MnPtFe10 in P1 by PBEsol (remark: doubtful) -> volume 10.5 Å³/atom
Pt$_{9}$Pd$_{2}$Au in P4/mmm, neutral Pt vacancy defect (Vac$_{\mathrm{Pt}}$) (site 2 of 4), 24-atom simulation cell, with respect to the elemental phases by LDA (remark: doubtful: it includes the strain energy of another functional's geometry) -> formation energy E$_{f}$ 1.76 eV
Mg$_{2}$Zn$_{3}$Al$_{2}$ in C2/m, (100) surface, film thickness 9.1 Å by r2SCAN -> E$_{vac}$ − E$_{F}$ 3.90 eV
HfTa$_{2}$Ge$_{2}$ in P4/mbm by HSE06 -> formation energy -0.53 eV per atom
AuSn in Pnma, (110) surface, film thickness 9.9 Å by TASK (remark: doubtful) -> N(E) within ~0.2 eV of E$_{F}$ 0.333 states/eV per atom
CaPdIn in P31m, Li substituting for Pd (next to 3 Ca and 6 In), 1 in 9 by PBEsol -> N(E) within ~0.4 eV of E$_{F}$ 0.498 states/eV per atom
La$_{6}$Ag$_{3}$Au in Amm2 by MACE-MPA-0 (machine-learned potential) -> compression modulus 39 GPa
Rh$_{2}$Ni$_{3}$, thin (0001)-oriented layer, parent-cubic {111} orientation, thickness of about 10 Å, with replacement of the outermost nickel by platinum by LDA -> E$_{vac}$ − E$_{F}$ 5.96 eV
Cs$_{2}$ThCl$_{6}$ in Fm-3m, substitutional Ba on the Cs site (Ba$_{\mathrm{Cs}}$), 1 in every 8 substituted by r2SCAN -> energy of substitution 1.12 eV
Zr$_{2}$Ti$_{4}$VN$_{7}$ in Imm2, substitutional C on the N site (C$_{\mathrm{N}}$) (site 2 of 7), 14.3% C doping by HSE06 -> N(E) within ~0.4 eV of E$_{F}$ 0.329 states/eV per atom
Bi$_{2}$SSeI$_{2}$ in Pm, two-dimensional crystal, 1-layer by HSE06+BSE -> lowest direct exciton binding energy 0.782 eV, energy of the lowest optically active exciton 2.123 eV
ScCuOS in P4/nmm, (101) surface, film thickness 13.2 Å by HLE17 (remark: doubtful: the cells may differ in a second way, such as a distortion that only some of them made, so their differences needn't come from the stated change) -> theoretical E$_{g}$ (direct) 1.714 eV